Ca2GeP2 (space group P21/c, no. 14) was studied in r2SCAN, where its germanium 4s occupation number per atom equals 1.4, its centre of gravity of the occupied Ge 4s states with respect to the top of the valence band equals -9.22 eV, its germanium 4p occupation number per atom equals 2.8, its phosphorus 3p occupation number per atom equals 4.4 and its centre of gravity of the occupied P 3p states with respect to the top of the valence band equals -2.19 eV.

Within r2SCAN, Li2Sc(HPO4)(PO4) (space group P21, no. 4) is found to have a scandium 3d occupation number per atom of 1.1, a centre of gravity of the occupied Sc 3d states with respect to the top of the valence band of -3.33 eV, a hydrogen 1s occupation number per atom of 0.4, a centre of gravity of the occupied H 1s states with respect to the top of the valence band of -7.75 eV, a phosphorus 3p occupation number per atom of 1.1 and a centre of gravity of the occupied P 3p states with respect to the top of the valence band of -4.85 eV.

C11H19NO (space group P21, no. 4) was studied in r2SCAN+rVV10, where its nitrogen 2p occupation number per atom equals 4.1 and its centre of gravity of the occupied N 2p states with respect to the top of the valence band equals -4.57 eV.

Within r2SCAN, intermetallic Y3Sc3CoIn2 (space group P-62m, no. 189) is found to have an yttrium 4d occupation number per atom of 2.1, a centroid of the occupied Y 4d PDOS (E_F = 0) of -1.36 eV, a scandium 3d occupation number per atom of 1.7, a centroid of the occupied Sc 3d PDOS (E_F = 0) of -1.21 eV, a cobalt 3d occupation number per atom of 7.9 and a centroid of the occupied Co 3d PDOS (E_F = 0) of -1.57 eV.